DFT results

| formula | symmetry | case | method | surface energy per unit area [J m-2] |
|---|---|---|---|---|
| InGaP2 | Pmn21 | (100) surface, 8.0 Å film | PBE+D3(BJ) | 0.9 |